| Crystal | System | Functional | Remark | Forward barrier Ea,fwd, referenced to the adsorbed reactant [eV] |
|---|---|---|---|---|
| elementary step Al(CH3CH(CH2)CH3)Cl* → Al(CH3CH(CH2)CH3)* + Cl* on Al-terminated D0_23 ZrAl3(110) | - | optB88-vdW//rev-vdW-DF2 | the same calculation in rev-vdW-DF2 missed its lab check | 0.13 |
| reaction RuO(dmpd)* → RuO* + dmpd* on Ru(0001) | dmpd: 2,4-dimethylpentadienyl | r²SCAN+rVV10//rev-vdW-DF2 | the same calculation in rev-vdW-DF2 missed its lab check; close to its periodic image, so may depend on the cell's size; the barrier may be far too high, as the path may not begin at the reactant's lowest pose; the saddle is mainly another motion than the bond's breaking | 0.87 |